Crystal & System & Theory & Remark & Result \\
\hline
a-SiO2 (1.4 free OH nm⁻²) & etch step (*O)3Si(OH) + HF(g) + H2O(g) → (*O)3SiF + H2O(g) + H2O(g) (HF replacing OH, with H2O as the proton's relay), four-coordinate Si site, Si-O = 1.62/1.64/1.64/1.66 Å in the initial state, 1.62 Å bond dissociates, 1.45 nm² periodic cell & HSE06-D3(BJ)//r2SCAN+rVV10 with a ωB97M-V cluster correction & not checked against measurements; one patch of a glass that a learned potential made; one site of one small amorphous model; other bonds change too; the surface is metastable, as it has a lower form & reaction energy ΔEr (free reactants → free products) -0.40 eV; relative energy of the adsorbed product state (separated reactants = 0) -1.15 eV; total desorption energy of the two gaseous products 0.75 eV \\
CH2CHCH2 + O → CH2CHCH + OH reaction with all species adsorbed on Ni(111) & - & RPBE//rev-vdW-DF2 & not checked against measurements & reaction energy at infinite separation of the adsorbed species 0.25 eV \\
the reaction Ru(CH2CHCHCH2)(CO)3* + O* → Ru(CO)3* + CH2CHCHCH2O* on Ru(0001) & - & optB88-vdW//rev-vdW-DF2 & this method puts whole depositions too far uphill & reaction energy at infinite separation of the adsorbed species 0.84 eV \\
CH3 + O → CH2 + OH reaction with all species adsorbed on Mo(111) & - & rev-vdW-DF2 & not checked against measurements & reaction energy at infinite separation of the adsorbed species 0.54 eV \\
clean W(110) & reaction Ru(tmm)(CO)3 → Ru(tmm)(CO)3* (between the inhibitors; Ru(tmm)(CO)3 = tricarbonyl(trimethylenemethane)ruthenium) at a full inhibitor layer of ethanol (bound by EtOH → C2H5O* + ½ H2; 6.7 per nm²), less one molecule per cell,, lateral cell area: 1.48 nm² & rev-vdW-DF2//r2SCAN+rVV10 & not checked against measurements; the inhibitors move aside, over an unknown barrier; the reference layer relaxed to a lower form & reaction energy with the products still adsorbed, referenced to the separated reactants -1.53 eV \\
bare GaAs(110) surface & reaction Sn (adatom) + Ga (top layer) → Sn (top layer) + Ga (adatom) (an adatom's exchange into the top layer), 1.35 nm² slab cell & HSE06-D3(BJ)//r2SCAN+rVV10 & not checked against measurements & reaction energy (negative = exothermic) -0.12 eV \\
reaction Rh(EtCp)(chd)* + O* → Rh(cyclo[CH2CHCHCHCHCH])(EtCp)* + OH* on Rh(111) & chd: 1,3-cyclohexadiene & optB88-vdW//rev-vdW-DF2 & this method puts whole depositions too far uphill & reaction energy at infinite separation of the adsorbed species -1.85 eV \\
Si(100)-(2×1), with one F on each dimer atom & etch step (*Ge)SiF3 + *Ge-F → *Ge + *Ge + SiF4(g) (SiF4 leaving, with a neighbour's F; once the site has reacted with 2 F2; Ge in place of three of the site's Si neighbours), 1.18 nm² cell & HSE06-D3(BJ)//r2SCAN+rVV10 with a ωB97M-V cluster correction & not checked against measurements & ΔEr for forming the adsorbed products, before they desorb -0.29 eV \\
bare GaAs(110) surface & reaction In (adatom) + Ga (top layer) → In (top layer) + Ga (adatom) (an adatom's exchange into the top layer), 1.35 nm² slab cell & rev-vdW-DF2//r2SCAN+rVV10 & not checked against measurements & reaction energy (negative = exothermic) 0.44 eV \\
*SiHCH3 → *SiCH3 + *H on TaSi2(10-12) (Si-terminated) & - & r2SCAN+rVV10//rev-vdW-DF2 & not checked against measurements; the surface itself rearranges & reaction energy at infinite separation of the adsorbed species -0.22 eV \\
HfO2 (amorphous) & reaction Hf-O + HF → Hf-F + H-O of one molecule with one Hf-O bond, for a single typical 2.25 Å bond, target Hf 7-fold coordinated by O, leaving O 4-fold by Hf at 94°, 102° and 125° to the bond & r2SCAN+rVV10 & this method missed its lab check on reaction energies; a learned potential made the glass; other bonds change too; the search is unsure in glasses with a metal; the molecule splits at another bond first & ΔEr with respect to the isolated gas molecule and the empty glass host (exothermic if < 0) -0.39 eV \\
H-covered Si(001)-2×1 with unrebonded SB steps & reaction H* + H* → H2(g) (recombinative desorption) at two neighbouring atoms of a step's edge (Si-H and Ge-H), 4.73 nm² cell & RPBE//r2SCAN+rVV10 & not checked against measurements; a state with two lone dangling bonds may have a lower, spin-polarized form; its electronic state is in doubt & reaction energy to the separated products 1.73 eV \\
β-Si3N4(0001) with 6.0 × 10^14 cm⁻² NH2 and 6.0 × 10^14 cm⁻² NH & etch step (*N)SiF3 + H2O(g) + H2O(g) → *NH + H2O(g) + SiF3(OH)(g) (H2O breaking the last Si-N back bond, with a second H2O as the proton's relay; once the site has reacted with 2 HF; the site also has a dative bond), lateral cell area of 1.50 nm² & rev-vdW-DF2//r2SCAN+rVV10 & not checked against measurements; other bonds change too; the by-product is still bonded; the reference surface relaxed to a lower form & reaction energy with products still adsorbed, relative to the separated reactants -1.49 eV; total desorption energy of both gaseous products 1.23 eV \\
elementary step AlH2* → AlH* + H* at the Al/Ni-terminated (110) surface of NiAl & - & rev-vdW-DF2 & this method puts whole depositions too far uphill & reaction energy at infinite separation of the adsorbed species -0.11 eV \\
CH3CH(a) → CH3C(a) + H(a) on the Si-terminated (111) face of TiSi2, Strukturbericht C54 & - & RPBE//rev-vdW-DF2 & not checked against measurements & reaction energy at infinite separation of the adsorbed species 0.27 eV \\
the reaction NiCp(NO)* → Ni(cyclo[CCHCHCHCH])(NO)* + H* on Ni-terminated δ-Ni2Si(100) (axes b < a < c) & - & RPBE//rev-vdW-DF2 & this method puts whole depositions too far uphill & reaction energy at infinite separation of the adsorbed species 0.86 eV \\
low-k organosilicate glass (SiCOH) with a 1:1 CH3:Si ratio (Si22C22O33H66 supercell) & reaction Si-O + HCl → Si-Cl + H-O of one molecule with one Si-O bond, scission of a representative 1.61 Å bond, with 3 O and 1 C around the attacked silicon and 2 Si subtending 149° at the leaving oxygen & r2SCAN on r2SCAN+rVV10 geometries & the same calculation in r2SCAN+rVV10 missed its lab check on reaction energies; the glass is a bond-switching model & ΔEr with respect to the isolated gas molecule and the empty glass host (exothermic if < 0) 0.69 eV \\
*SiClF3 → *SiF3 + *Cl on NbSi2(10-12) (Si-terminated) & - & RPBE//rev-vdW-DF2 & not checked against measurements & reaction energy at infinite separation of the adsorbed species -0.55 eV \\
fluorinated m-ZrO2(-111), F areal density 18.0 × 10¹⁴ cm⁻² & ligand transfer F* + BCl3 → Cl* + BFCl2, which hands Cl to a top Zr atom (originally bonded to 5 F and 3 O; already with 2 Cl in place of as many F), lateral cell area of 1.33 nm² & HSE06-D3(BJ)//r2SCAN+rVV10 & not checked against measurements; a surface atom is also pulled from its site; the starting surface has a lower form; the surface is metastable, as it has a lower form & reaction energy ΔE = E(separated products) − E(separated reactants) -0.02 eV; reaction energy with products still adsorbed, relative to the separated reactants -0.36 eV; product desorption energy 0.34 eV \\
the reaction cyclo[CH(SiCl2)CHCHCHCH]* → (Cp)* + SiCl2* on Co/Si-terminated CoSi2(110) & - & optB88-vdW//rev-vdW-DF2 & not checked against measurements & reaction energy at infinite separation of the adsorbed species 0.30 eV \\
the reaction Ta(CH3)* → Ta* + CH3* on N-terminated ε-TaN(10-11) & - & r2SCAN+rVV10//rev-vdW-DF2 & this method puts whole depositions too far uphill & reaction energy at infinite separation of the adsorbed species 0.55 eV \\
amorphous Al2O3 with 7.2 OH per nm² & reaction [C6H13S]* + MoO2Cl2 → Cl* + [C6H13S]MoO2Cl at a full inhibitor layer of hexanethiol (bound by HexSH + OH* → C6H13S* + H2O; 4.5 per nm²), 1.11 nm² cell & r2SCAN+rVV10 & not checked against measurements; one patch of a glass that a learned potential made; the slab has a lower form & reaction energy with the products still adsorbed, referenced to the separated reactants -0.46 eV \\
the reaction CHCHCCCHCHCC* → CCCHCHCC* + C2H2* on Al/Ir-terminated IrAl(110) & - & optB88-vdW//rev-vdW-DF2 & not checked against measurements & reaction energy at infinite separation of the adsorbed species 0.12 eV \\
elementary reaction COOH* → CO* + OH* on the Sc–Si termination of ScSi(010) (indices for a cell with c < a < b) & - & RPBE//rev-vdW-DF2 & not checked against measurements; the program warned about an electronic state & reaction energy at infinite separation of the adsorbed species -1.17 eV \\
Co(CO)(NO)* → Co(NO)* + CO* on Al/Co-terminated CoAl(110) & - & r2SCAN+rVV10//rev-vdW-DF2 & this method puts whole depositions too far uphill; the energy of spin polarization is rev-vdW-DF2's; the slab's lower magnetic state isn't used & reaction energy at infinite separation of the adsorbed species 0.09 eV \\
elementary step CH2NH2* → CHNH2* + H* at the Co/Si-terminated (100) surface of CoSi & - & r2SCAN+rVV10//rev-vdW-DF2 & not checked against measurements; the slab's lower magnetic state isn't used & reaction energy at infinite separation of the adsorbed species 0.24 eV \\
the reaction CH3CH2CH2* → CH3CH2CH* + H* on Ru/Si-terminated CsCl-type RuSi(110) & - & r2SCAN+rVV10//rev-vdW-DF2 & not checked against measurements & reaction energy at infinite separation of the adsorbed species 0.36 eV \\
the reaction CH3NC(CH3)NCH2* → CH3CNCH2* + CH3N* on Ni/Si-terminated NiSi(111) & - & r2SCAN+rVV10//rev-vdW-DF2 & not checked against measurements & reaction energy at infinite separation of the adsorbed species -0.37 eV \\
reaction SiN(CH3)2* → N(CH3)2* + Si* on Si-terminated tetragonal WSi2(112) & - & r2SCAN+rVV10//rev-vdW-DF2 & not checked against measurements & reaction energy at infinite separation of the adsorbed species -0.46 eV \\
CH3CH(CH3)NC(CH3)N* dissociation to CH3C(CH3)NC(CH3)N* + H* at the (111) surface of copper & - & RPBE//rev-vdW-DF2 & not checked against measurements & reaction energy at infinite separation of the adsorbed species 0.26 eV \\
reaction CpH* → (Cp)* + H* on Si-terminated PtSi(011) (axes b < a < c) & - & RPBE//rev-vdW-DF2 & not checked against measurements & reaction energy at infinite separation of the adsorbed species 0.28 eV \\
a-WO3 with 4.1 OH/nm² (W native oxide model) & reaction O-[C5H13O2Si]* + Hf(NMe2)4 → O-Hf(NMe2)3* + [C5H13O2Si]NMe2 (Hf(NMe2)4 = tetrakis(dimethylamido)hafnium) at a full inhibitor layer of trimethoxy(propyl)silane (bound by Si(nPr)(OMe)3 + H* → SiC5H13O2* + CH4O; 2.0 per nm²), less one molecule per cell,, lateral cell area: 1.46 nm² & r2SCAN+rVV10 & not checked against measurements; one patch of a glass that a learned potential made; the separated products may be too high & net reaction energy with reactants and products at infinite separation -0.47 eV \\